DFT results

With LDA, we obtain for W₂IrRu in Cmmm an average DOS within approximately ±0.2 eV of the Fermi level of 0.770 states/eV per atom.
With r²SCAN, we obtain for MgLaAg₂ in R3̄m an average DOS within approximately ±0.2 eV of the Fermi level of 0.771 states/eV per atom, an average Fermi velocity of 4.666 10⁵ m/s, a direction-averaged Drude plasma frequency of 4.930 eV, an in-plane Drude plasma frequency of 5.492 eV, a ħω_p,c of 3.549 eV and a ρ_0λ averaged over transport directions of 11.61 10⁻¹⁶ Ω m².
Calculations on In₃BP₄ in Pmm2 (on the lattice of Ga3BP4) with PBEsol+D3(BJ) yield an average DOS within approximately ±0.2 eV of the Fermi level of 0.040 states/eV per atom.
With optB88-vdW, we obtain for GeSbTe₃ in R3m (-2.4% uniaxial strain along [1-100]) an average DOS within approximately ±0.2 eV of the Fermi level of 0.558 states/eV per atom, an E(ε) − E(0) of 2.027 meV/atom and a σ_uniaxial (tensile > 0) of -0.615 GPa.
With AM05, we obtain for Ti₂AgB₂ in Cmmm an average DOS within approximately ±0.2 eV of the Fermi level of 0.511 states/eV per atom.
With OFR2, we obtain for ZrTiCu₄In₂ in P4/mmm an average DOS within approximately ±0.2 eV of the Fermi level of 0.409 states/eV per atom.
Calculations on TiPdPt in P6₃/mmc with r2SCAN+rVV10 yield an average DOS within approximately ±0.2 eV of the Fermi level of 0.723 states/eV per atom.
With HISS, we obtain for LaScPt₂Zn in I4̄m2 an average DOS within approximately ±0.2 eV of the Fermi level of 0.490 states/eV per atom.
With vdW-DF-cx, we obtain for CoIrF₆ in R3̄ (at 3 GPa) an average DOS within approximately ±0.2 eV of the Fermi level of 0.857 states/eV per atom, a spin polarisation of the electronic states near the Fermi level of -60.71 % and a largest local spin magnetic moment μ_spin of 2.775 μ_B.
Calculations on Sc₆RhP₂ in P6̄2m with GGA-PBEsol yield an average DOS within approximately ±0.2 eV of the Fermi level of 1.361 states/eV per atom, a VRH shear modulus G of 43.86 GPa, an E_VRH of 114.2 GPa, a C11 of 148.7 GPa, a C12 of 85.40 GPa and a C13 of 67.99 GPa.
With GGA-PBEsol, we obtain for Nb₃Al₅ in Cmmm an average DOS within approximately ±0.2 eV of the Fermi level of 0.472 states/eV per atom, a VRH shear modulus G of 78.49 GPa, an E_VRH of 198.9 GPa, a VRH Poisson's ratio of 0.267, a polycrystalline P-wave velocity of 6.803 km/s and a v_t (polycrystal) of 3.834 km/s.
With GGA-PBEsol, we obtain for ScZrV₂Bi₂ in I4mm (on the lattice of ScZrV2Sb2) an average DOS within approximately ±0.2 eV of the Fermi level of 0.564 states/eV per atom.
Calculations on Fe₂Co in P3̄m1 (+1.5% biaxial strain in the (0001) plane) with r²SCAN yield an average DOS within approximately ±0.2 eV of the Fermi level of 0.363 states/eV per atom, a spin polarisation of the electronic states near the Fermi level of -28.65 %, a largest local spin magnetic moment μ_spin of 2.974 μ_B, an E(ε) − E(0) of 6.653 meV/atom and a mean in-plane stress σ_∥ (positive = tensile) of 6.099 GPa.
Calculations on InAuSn in F4̄3m (on the lattice of InNiSn) with OFR2 yield an average DOS within approximately ±0.2 eV of the Fermi level of 0.241 states/eV per atom and an average Fermi velocity of 11.46 10⁵ m/s.
With GGA-PBEsol, we obtain for Sc₂CSb in P6₃/mmc (on the lattice of Ti2CSb) an average DOS within approximately ±0.2 eV of the Fermi level of 0.233 states/eV per atom.
With AM05, we obtain for Mg₂Rh₄GaSi in P4/mmm an average DOS within approximately ±0.2 eV of the Fermi level of 0.184 states/eV per atom.
Calculations on ordered SrGa₁.₅Al₂.₅ in P4̄m2 with GGA-PBEsol yield an average DOS within approximately ±0.2 eV of the Fermi level of 0.251 states/eV per atom.
Calculations on Pd₄Ag₃ in I4/mmm with LDA yield an average DOS within approximately ±0.2 eV of the Fermi level of 0.859 states/eV per atom.
With MS-B86bl, we obtain for B4N2PAs in P3m1 (+2.25% shear strain between [11-20] and [0001]) an average DOS within approximately ±0.2 eV of the Fermi level of 0.050 states/eV per atom, an E(ε) − E(0) of 2.202 meV/atom and a shear stress τ of 3.317 GPa.
With vdW-DF-cx, we obtain for Mo2TiS5Se in Cm an average DOS within approximately ±0.2 eV of the Fermi level of 0.319 states/eV per atom.
With r2SCAN+rVV10, we obtain for PdAu₂AgIn in P3m1 (on the lattice of CoAu2AgIn) an average DOS within approximately ±0.2 eV of the Fermi level of 0.318 states/eV per atom.
Calculations on CoPdNi₄ in P3m1 (+2.4% uniaxial strain along [11-20], other dimensions held) with r²SCAN yield an average DOS within approximately ±0.2 eV of the Fermi level of 1.166 states/eV per atom, a spin polarisation of the electronic states near the Fermi level of -73.23 %, a largest local spin magnetic moment μ_spin of 2.039 μ_B, an E(ε) − E(0) of 6.865 meV/atom and a σ_uniaxial (tensile > 0) of 7.673 GPa.
With optB86b-vdW, we obtain for LaTaGe in P4/nmm an average DOS within approximately ±0.2 eV of the Fermi level of 0.730 states/eV per atom.
With HSE, we obtain for Cu₂ThSb₂ in P3̄m1 an average DOS within approximately ±0.2 eV of the Fermi level of 0.059 states/eV per atom, a C11 of 152.7 GPa, a C12 of 52.35 GPa, a C13 of 42.29 GPa, a C33 of 124.7 GPa and a C44 of -3.83 GPa.